[HSE] ordered Mg0.625Cd0.375S in P-4, Au incorporated on the Cd sublattice (site 1 of 2), 1 out of 6: computed largest spacing between adjacent energy levels near the Fermi level = 2.338 eV, computed HOMO-LUMO gap = 0.000 eV, total spin moment ms of the cell = 1 μB, maximum spin magnetic moment on a single atom = 0.275 μB